Computed values

[r2SCAN meta-GGA] MgMnCoPt (P-42m): net spin moment = 1.30 μ_B/atom
[DFT-LDA] Mn2CuSe4 (No. 227), spins up-up-down-down: net spin moment = 0.00 μ_B/atom